DFT results

| formula | space group | system | method | remark | result | experimental value |
|---|---|---|---|---|---|---|
| CoPt₂NiSi₄ (cobalt platinum nickel silicide) | Pm, no. 6 | -3% uniaxial strain along [001], other dimensions held | MACE-MPA-0 (machine-learned potential) | - | E(ε) − E(0) 10.72 meV atom⁻¹; σ (uniaxial, tension positive) -8.802 GPa | - |
| AuCuO (gold copper oxide) | Cmme, no. 67 | - | DFT-PBEsol | doubtful | max. Γ phonon freq. (computed cell) 672.2 cm^-1 | - |
| vacancy-ordered double perovskite cesium hexachloroplumbate(IV) | - | - | DFT-PBE | - | calculated density 3.587 g/cm³; mean nearest-neighbour distance 2.853 angstrom; a-axis length 10.83 angstrom; average Pb-site bond length (6 nearest neighbors) 2.574 angstrom | a = 10.44 Å (K2PtCl6 type (J1_1)) |
| HfTiGe2Si2 | C2 | - | SCAN | - | mean density of states in a window of roughly ±0.2 eV centred on E_F 0.328 states/eV per atom | - |
| W₄SeTe₇ | P3m1, no. 156 | -3% uniaxial strain along [1-100], other dimensions held | HSE06@PBE | - | computed E_gap 0.93 eV | - |
| TlSnCrF7 | Cmcm | - | DFT (r2SCAN) | - | net spin moment 0.00 Bohr magnetons per atom | - |
| Ta₃VN₄O₄ | Cm, no. 8 | -3% uniaxial strain along [010] | DFT (r2SCAN) | - | a-axis length 13.00 angstrom; b 3.740 angstrom; c-axis length 6.639 angstrom; calculated density 7.695 g/cm³; mean nearest-neighbour distance 1.882 angstrom; minimum first-shell distance around Ta 1.867 angstrom | - |
| ZrNiSi₂ (zirconium nickel silicide) | Pmn2₁, no. 31 | -1% biaxial strain in the (010) plane | DFT-PBEsol | - | average volume per atom 13.9 Å³/atom | - |
| HfSnSSe₃ | P3m1, no. 156 | - | GW (G0W0 from LDA) | - | computed direct band gap 1.607 eV | - |
| ZrTi₂N₃ (zirconium titanium nitride) | P3̄m1, no. 164 | - | DFT-PBE | doubtful | average Zr-site bond length (6 nearest neighbors) 2.258 angstrom | - |
| MgCaZnO₃ (magnesium calcium zinc oxide) | P3m1, no. 156 | - | DFT-PBEsol | - | minimum optical phonon frequency ω_min at the Γ point (imaginary modes negative) 58.09 cm^-1; ε_∞ (isotropic average) 3.813 | - |
| Li (metallic lithium) | Fm3̄m, no. 225 | - | DFT-PBEsol | - | a-axis length 4.312 angstrom; calculated density 0.575 g/cm³; mean nearest-neighbour distance 3.049 angstrom | a = 4.41 Å (A1, produced by deformation at low temperature), density = 0.5445 g/cm³ (ccp, 78 K) |
| Ba₂HgFeS₄ (barium mercury iron sulfide) | P4/mmm, no. 123 | -1% biaxial strain in the (110) plane | SevenNet-l3i5 (machine-learned potential) | - | E(ε) − E(0) 1.515 meV atom⁻¹; average of the two in-plane principal stresses (tension taken as positive) -0.834 GPa | - |
| GeSiO₄ | Cmmm, no. 65 | +2.4% biaxial strain in the (001) plane | vdW-DF2 | - | computed direct band gap 1.394 eV | - |
| RuSi₂ (ruthenium silicide) | Fm3̄m, no. 225 | on the lattice of NiSi2 | PET-OMat-S (machine-learned potential) | - | incompressibility 281 GPa | - |
| AlGa₃O₆ (aluminum gallium oxide) | Cm, no. 8 | - | DFT (LDA) | - | average volume per atom 10.1 Å³/atom | - |